Crystal, Symmetry, Case, Method, Remark, Result
SnO, Cmce, -, GLLB-SC, -, average electron effective mass 0.34 mₑ
TaNb4Mo5, P4/mmm, -, r2SCAN+rVV10, doubtful: it includes the strain energy of another functional's geometry, formation energy -0.12 eV atom⁻¹
Ti2MoGe6, C222, -, DFT (r2SCAN), -, formation energy -0.30 eV atom⁻¹
CuIn5, P4/mmm, (100) in-plane biaxial strain of -3%, r2SCAN+D3(BJ)-ATM, -, volume per atom 22.2 Å3/atom
In6S7, P21/m, -1.5% biaxial strain in the (001) plane, DFT (r2SCAN), -, longest In–X distance (X = first-shell neighbor) 3.065 angstrom; perpendicular strain ε_⊥ along the (001) normal 1.517 %
Lu6O3N2, C2/m, "+1.5% (100) biaxial strain, out-of-plane dimension fixed", DFT (r2SCAN), -, mean nearest-neighbour distance 2.320 angstrom; d_min(Lu–first shell) 2.303 angstrom; longest Lu–X distance (X = first-shell neighbor) 2.416 angstrom
Ta2MoTe6, P-6m2, -, PET-OMat-S (machine-learned potential), doubtful: it includes the strain energy of another functional's geometry, formation energy -0.31 eV atom⁻¹
Hg3Zn2STe4, R3m, -, PET-OMAD-S (machine-learned potential), -, formation energy -0.22 eV atom⁻¹